1. Na2VPN4 in I-4, #82: HSE06 calculated electronic band gap 3.13 eV
2. CoNi6Al in P4/mmm: r²SCAN with spin–orbit coupling μ_orb of Co (spins ∥ c) 0.073 Bohr magnetons, Co orbital moment for magnetization along the a axis 0.080 Bohr magnetons
3. Fr2LiAcBr6 in Fm-3m: r²SCAN+rVV10 calculated smallest direct gap 4.83 eV, calculated electronic band gap E_g with SOC included 4.74 eV, calculated direct band gap with SOC 4.74 eV
4. Ti2TaP in Cmcm: r2SCAN calculated electronic band gap E_g with SOC included 0.00 eV
5. Sr2CuAu2 in C2/m, #12: r2SCAN g(E_F) 0.44 per eV per atom
6. Sc6CoNi2 in Immm, #71: r2SCAN ⟨V_Bader⟩(Sc) 14.0 Å³, ⟨V_Bader⟩(Co) 32.0 Å³, ⟨V_Bader⟩(Ni) 23.9 Å³
7. Ti2CuGa3 in Fmmm, #69: r2SCAN nearest-neighbour bond length d(Cu–Ga) 2.36 Å, nearest-neighbour bond length d(Ti–Ga) 2.80 Å
8. Cs2PuI4Cl2 in C2/m, #12: r²SCAN+rVV10 shifted to the HSE06 gap static refractive index n(0) 2.02, electronic dielectric constant 4.09, refractive index at 589 nm 2.19, long-wavelength birefringence 0.186, Δn(589 nm) 0.638, E_onset (direct absorption, α = 1/μm) 1.83 eV
9. TaO2F in Cc: r²SCAN shifted to the HSE06 gap static refractive index n(0) 1.91, electronic dielectric constant 3.64, refractive index at 589 nm 1.96, long-wavelength birefringence 0.270, Δn(589 nm) 0.304, Abbe number (ν_d) 24
10. CuNiTeO6 in P42nm: r²SCAN+U mean atoms-in-molecules (AIM) charge on Cu 1.50 e, mean atoms-in-molecules (AIM) charge on Ni 1.55 e, mean atoms-in-molecules (AIM) charge on Te 3.40 e, mean atoms-in-molecules (AIM) charge on O -1.07 e
11. Rb2NpNbO6 in Fm-3m, #225: r2SCAN formation energy -2.81 eV/atom
12. Hf2InN in P63/mmc, #194: r2SCAN shear elastic modulus 96.3 GPa, Young's modulus E 240 GPa, transverse contraction ratio 0.24, ρ_calc 12 g cm⁻³, hydrostatic bulk modulus 156 GPa, A^U 0.12